Calculated properties

When the gas-phase protolysis CoCp(CO)2 + HI → CoI(CO)2 + CpH is calculated with ωB97X-D3(BJ), the new Co–I bond length in the first product is 2.45 Å, the Mayer bond order of the new Co-I bond in the first product is 0.97, the first product's Hirshfeld charge on cobalt is 0.12 e, the new H–C bond length in the second product is 1.11 Å and the Mayer bond order (MBO) of the newly formed H–C bond in the second product is 0.92.